{"formula": "LaScP2", "case": "slab model of the (11-20) surface, thickness t ≈ 12 Å (ordered-cell indices), Lu substitution at the outermost La sites", "xc": "r2SCAN meta-GGA", "calculated Eg [eV]": 0.00}